With r2SCAN meta-GGA, we obtain for a (110) slab of Li3Hg [#225] (t_film = 9.2 Å) a workfunction of 3.27 eV.
Calculations on a (11-20) slab of NbTaCN [#160] (t_film = 6.3 Å) with optB88-vdW yield a workfunction of 4.27 eV.
Calculations on a neutral W-on-Te antisite defect (WTe) (site 1 of 4) in MoW3Se4Te4 [#156] (supercell of 36 atoms) with rev-vdW-DF2 (remark: doubtful) yield a net spin magnetization integrated over the cell of 0.380 Bohr magnetons and a largest single-site spin moment (m_max) of 0.105 Bohr magnetons.
Calculations on a (001)-cut slab of TiSi2 (approx. thickness 7 Å, Sn instead of the outermost Si) with GGA-PBEsol yield an electronic DOS in a window of about ±0.2 eV centered on the Fermi energy of 0.583 states/eV per atom.
With GGA-PBE, we obtain for a (010) slab of Al2Ga2P3As [#8] (t_film = 3.9 Å) a CBM depth below vacuum of 3.76 eV.
With GGA-PBE, we obtain for AuPt [#123] a direction-averaged Drude plasma frequency of 6.982 eV, an in-plane Drude plasma frequency of 7.163 eV, a c-axis Drude plasma frequency of 6.607 eV, a product of resistivity and electron mean free path, averaged over directions of 7.355 10⁻¹⁶ Ω m², a resistivity–mean free path product in the basal plane of 6.862 10⁻¹⁶ Ω m² and a product of resistivity and electron mean free path along the c direction of 8.590 10⁻¹⁶ Ω m².
Calculations on a (0001) slab of BiLi3 [#194] (t_film = 12.7 Å) with GGA-PBEsol yield an average nearest-neighbor distance ⟨dNN⟩ of 2.726 angstrom, an extent of the slab's atomic coordinates along the surface normal of 10.92 angstrom and a shortest interatomic distance d_min of 2.641 angstrom.
With GGA-PBE, we obtain for a (11-20) slab of RuLuS2 [#166] (t_film = 5.8 Å) an electronic DOS in a window of about ±0.2 eV centered on the Fermi energy of 0.646 states/eV per atom.
Calculations on N incorporated on the C sublattice (NC) (site 1 of 2) in Al2Zr5C3 [#166] (1 of 9 replaced) with r2SCAN meta-GGA yield a substitution energy E_sub of -1.96 eV.
With HSEsol, we obtain for a nanosheet of tetradymite Bi2Te2S (layer number N = 1) a valence band maximum below the vacuum level of 5.92 eV.
With HSE06@PBE, we obtain for GeSn2N4 [#122] a calculated band gap Eg of 1.72 eV.
With DFT-LDA, we obtain for InSc3N4 [#12] (remark: doubtful: it includes the strain energy of another functional's geometry) a ΔEf of -1.72 eV per atom.